First-principles data

cubic Au1 In1 Pd2 (space group Fm-3m) by DFT-LDA → lattice parameter along the a axis 6.341 Å, density 13.67 g/cm3, average nearest-neighbor distance 2.746 Å
trigonal C3 Ge3 Pb2 Si4 (space group P3m1), under an applied pressure of 1 GPa by rev-vdW-DF2 → lattice parameter along the a axis 3.403 Å, cell length c 21.25 Å, density 6.083 g/cm3, average nearest-neighbor distance 2.147 Å, d_min(Ge–first shell) 2.292 Å, first-shell Ge bond distance (max.) 2.788 Å
AgCuNiSn (space group R3m), at 20 GPa by r2SCAN meta-GGA → lattice parameter along the a axis 4.216 Å, cell length c 20.97 Å, density 10.77 g/cm3, average nearest-neighbor distance 2.486 Å, d_min(Sn–first shell) 2.428 Å, first-shell Sn bond distance (max.) 3.059 Å
tetragonal Nb1 O4 Sc1 (space group P-4m2), under an applied pressure of 15 GPa by DFT (PBE) → lattice parameter along the a axis 3.452 Å, cell length c 5.059 Å, density 5.560 g/cm3, average nearest-neighbor distance 2.001 Å, d_min(Sc–first shell) 2.033 Å, first-shell Sc bond distance (max.) 2.033 Å
rhombohedral ordered GeS0.5Se0.5 (space group R-3m) by DFT (PBE) → lattice parameter along the a axis 3.925 Å, cell length c 19.21 Å, density 4.980 g/cm3, average nearest-neighbor distance 2.756 Å
cubic Ni2 Pd1 Sn1 (space group Fm-3m) by DFT (PBE) → lattice parameter along the a axis 6.105 Å, density 10.00 g/cm3, average nearest-neighbor distance 2.643 Å
trigonal ordered Ga0.5Al0.5Sb (space group P3m1) by DFT (PBEsol) → lattice parameter along the a axis 4.328 Å, cell length c 21.40 Å, density 4.882 g/cm3, average nearest-neighbor distance 2.655 Å, d_min(Al–first shell) 2.657 Å, first-shell Al bond distance (max.) 2.681 Å
hexagonal C2 Hf1 Si1 (space group P63mc), under uniaxial strain of +3% in the [11-20] direction by DFT (PBEsol) → lattice parameter along the a axis 3.354 Å, cell length c 10.59 Å, density 7.293 g/cm3, average nearest-neighbor distance 1.941 Å, d_min(Si–first shell) 1.850 Å, first-shell Si bond distance (max.) 2.035 Å